AlN in P6_3mc, No. 186, N knock-on, wurtzite-type, 192-atom supercell at 0 K, one trajectory, recoil atom 4-fold coordinated by Al, launched with 61.6 eV along [0.19 0.81 -1 0.17], 14° from head-on with a bonding partner, Al atom 1.8 Å along the launch line and 0.4 Å off it by r2SCAN molecular dynamics → PKA displacement at t = 292.14 fs 3.98 angstrom
SiO2, O knock-on, α-quartz form, 0 K, 180-atom system, one knock-on event transferring 22.6 eV in the [0.45 0.55 -1 -0.62] direction to an atom with 2 bonded Si neighbours, aimed 48° away from one, initial line of flight missing the O site 4.5 Å ahead by 0.6 Å by r2SCAN molecular dynamics → PKA displacement at t = 2.73 fs 0.44 angstrom, PKA displacement at t = 4.1 fs 0.65 angstrom, PKA displacement at t = 5.53 fs 0.85 angstrom, PKA displacement at t = 8.62 fs 1.25 angstrom, PKA displacement at t = 12.84 fs 1.73 angstrom, PKA displacement at t = 18.86 fs 2.27 angstrom
SiGe in F-43m, recoiling Ge atom, bonded to 4 Si, 144-atom cell at 0 K, kicked along [0.32 -0.48 1], 26° from pointing at a bonded neighbour, on a line that passes 1.1 Å from the Si atom 2.2 Å ahead, one trajectory after a recoil of 17.2 eV by r2SCAN molecular dynamics → PKA displacement at t = 6.35 fs 0.42 angstrom, PKA displacement at t = 8.08 fs 0.53 angstrom, PKA displacement at t = 11.75 fs 0.75 angstrom, PKA displacement at t = 18.13 fs 1.08 angstrom, PKA displacement at t = 27.59 fs 1.45 angstrom, PKA displacement at t = 40.4 fs 1.89 angstrom
HfO2, recoiling O atom, monoclinic baddeleyite structure, axes a < b < c, β = 99°, bonded to 4 Hf, 192-atom cell at 0 K, kicked along [0.99 -1 -0.94], 71° from pointing at a bonded neighbour, on a line that passes 0.1 Å from the O atom 3.6 Å ahead, one trajectory after a recoil of 14.3 eV by r2SCAN molecular dynamics (remark: may be off, as a trajectory didn't conserve energy well) → PKA displacement at t = 29.58 fs 2.62 angstrom, PKA displacement at t = 42.85 fs 3.02 angstrom, PKA displacement at t = 62.94 fs 3.12 angstrom, PKA displacement at t = 92.5 fs 3.06 angstrom, PKA displacement at t = 141.25 fs 3.27 angstrom, PKA displacement at t = 208.75 fs 3.37 angstrom
MgO in Fm-3m, No. 225, O knock-on, single 106 eV recoil event, 6 Mg nearest neighbours, 184-atom supercell at 0 K, initial velocity ~3° from [100] and 3° from the vector to one of those neighbours, aimed to miss the Mg atom 2.1 Å ahead by 0.1 Å by r2SCAN molecular dynamics → PKA displacement at t = 27.57 fs 0.80 angstrom, PKA displacement at t = 42.14 fs 0.86 angstrom, PKA displacement at t = 62.02 fs 0.37 angstrom, PKA displacement at t = 93.27 fs 0.61 angstrom, PKA displacement at t = 138.42 fs 0.15 angstrom, PKA displacement at t = 209.94 fs 0.15 angstrom
Si3N4, recoiling N atom, β-Si3N4 structure, off the threefold axes, bonded to 3 Si, 182-atom cell at 0 K, kicked about 3° off [-1010], 55° from pointing at a bonded neighbour, on a line that passes 0.5 Å from the N atom 4.1 Å ahead, one trajectory after a recoil of 17.2 eV by r2SCAN molecular dynamics → PKA displacement at t = 2.96 fs 0.45 angstrom, PKA displacement at t = 3.73 fs 0.56 angstrom, PKA displacement at t = 5.35 fs 0.78 angstrom, PKA displacement at t = 7.97 fs 1.10 angstrom, PKA displacement at t = 11.92 fs 1.53 angstrom, PKA displacement at t = 18.21 fs 2.06 angstrom
Al2O3, O knock-on, structure: corundum, PKA coordination: 4 Al, cell: 190 atoms, temperature: 0 K, recoil angle to a bond axis: ~3° (away from that neighbor), angle from head-on to a bonded neighbor: 45°, angle to c axis: 60°, impact parameter: 1.0 Å (O atom 4.5 Å ahead), recoil energy: 35.7 eV, one trajectory by r2SCAN molecular dynamics → PKA displacement at t = 314.44 fs 4.93 angstrom
Si in Fd-3m, No. 227, Si knock-on, single 15.7 eV recoil event, 4 Si nearest neighbours, 144-atom supercell at 0 K, initial velocity ~3° from [221] and 19° from the vector to one of those neighbours, aimed to miss the Si atom 2.2 Å ahead by 0.8 Å by r2SCAN molecular dynamics → PKA displacement at t = 3.27 fs 0.34 angstrom, PKA displacement at t = 5.54 fs 0.56 angstrom, PKA displacement at t = 8.06 fs 0.77 angstrom, PKA displacement at t = 11.22 fs 0.98 angstrom, PKA displacement at t = 16.68 fs 1.17 angstrom, PKA displacement at t = 24.25 fs 1.35 angstrom
Si2N2O, recoiling O atom, sinoite structure, axes c < b < a, bonded to 2 Si, 200-atom cell at 0 K, kicked along [0.31 -1 -0.4], 80° from pointing at a bonded neighbour, on a line that passes 0.8 Å from the N atom 4.1 Å ahead, one trajectory after a recoil of 13.1 eV by r2SCAN molecular dynamics → PKA displacement at t = 2.68 fs 0.33 angstrom, PKA displacement at t = 4.48 fs 0.55 angstrom, PKA displacement at t = 6.31 fs 0.76 angstrom, PKA displacement at t = 8.21 fs 0.96 angstrom, PKA displacement at t = 12.38 fs 1.34 angstrom, PKA displacement at t = 18.82 fs 1.79 angstrom
GaAs in F-43m, No. 216, As knock-on, struck atom bonded to 4 Ga, 14.3 eV transferred, single event, 144 atoms per cell, 0 K, initial momentum along [1 0.08 0.09], 55° off the direction to a bonded atom, Ga lying 4.5 Å downrange at a lateral offset of 1.5 Å by r2SCAN molecular dynamics → PKA displacement at t = 60.51 fs 2.73 angstrom, PKA displacement at t = 91.61 fs 3.29 angstrom, PKA displacement at t = 136.28 fs 3.59 angstrom, PKA displacement at t = 203.78 fs 3.85 angstrom, PKA displacement at t = 301.28 fs 4.19 angstrom, PKA displacement at t = 451.28 fs 4.62 angstrom
SiC in F-43m, No. 216, C knock-on, 22.6 eV transferred to an atom coordinated to 4 Si, single event, 184 atoms per cell, 0 K, initial momentum along [1 0.08 0.09], 55° off the direction to a bonded atom, C lying 4.3 Å downrange at a lateral offset of 0.5 Å by r2SCAN molecular dynamics → PKA displacement at t = 270.63 fs 4.19 angstrom